Computed values

Compound; Space group; Theory; Transverse acoustic velocity v_T in polycrystalline form [km/s]; θ_D^el [K]
PbLaO2F; P21/m, #11; r2SCAN; 1.789; 219.6
LiCu2VSe3S; Cm, #8; LDA; 1.634; 197.0